Within HSE06 + SOC, electrons in CuIn5Se4S4 (space group P-42m) is found to have a thermopower S with 1e+18 carriers/cm³ at 600 K of -358 μV K⁻¹, a thermopower S with 1e+19 carriers/cm³ at 600 K of -175 μV K⁻¹ and a thermopower S with 1e+20 carriers/cm³ at 600 K of -56 μV K⁻¹.